First-principles data

SmRh3 (R-3m) by PBE => volume 18 Å³ per atom
RaYCuSe₃ (Cmcm) by r²SCAN => density 6.35 g/cm³, energy above competing phases -58 meV/atom, cohesive energy 4.66 eV/atom
Fe₃Si₂O₈ (C2/m) by r2SCAN+U => formation energy -2.2 eV per atom
Nd2N (R-3m) by optB86b-vdW => volume 24 Å³ per atom
LuCo₂Al (Fm-3m) by LDA => density 9.98 g/cm³, states at Fermi level 0.23 per eV per atom
BaAu2Se2 (C2/m) by r²SCAN => net magnetic moment 0.0 μB per atom
Zr₂Ti₂O₇ (P-1) by r²SCAN => density 5.07 g/cm³, energy above competing phases 95 meV/atom, cohesive energy 7.08 eV/atom
Li2CoOSe (Pmma) by r²SCAN => spin polarisation of a current along its best direction 0.0 %, largest altermagnetic splitting 0.00 eV, mean altermagnetic splitting 0.000 eV, lead of the best altermagnetic order over the best other -1.4 meV per magnetic atom